{"compound": "the gas-phase reaction GeCl2(NH2)2 → GeCl2(NH2) + NH2", "method": "ωB97M-V//PBE0-D3(BJ)", "remark": "not checked against measurements", "bond-breaking enthalpy at 298 K [kJ mol⁻¹]": 354.5, "reaction Gibbs free energy at 298 K and 1 bar [kJ mol⁻¹]": 304, "reaction Gibbs free energy at 500 K and 1 bar [kJ mol⁻¹]": 270, "reaction Gibbs free energy at 700 K and 1 bar [kJ mol⁻¹]": 236}
{"compound": "gas-phase reaction ZnCl2(CO) → ZnCl2 + CO", "method": "CCSD(T)//PBE0-D3(BJ)", "remark": "not checked against measurements", "bond-breaking enthalpy at 298 K [kJ mol⁻¹]": 17.5}
{"compound": "gas-phase reaction TaF4(SMe) → TaF4 + SMe", "method": "CCSD(T)//PBE0-D3(BJ)", "remark": "not checked against measurements", "bond-breaking enthalpy at 298 K [kJ mol⁻¹]": 315.4}
{"compound": "gas-phase reaction SrMe2 → SrMe + Me", "method": "CCSD(T)//PBE0-D3(BJ)", "remark": "not checked against measurements", "bond-breaking enthalpy at 298 K [kJ mol⁻¹]": 191.9}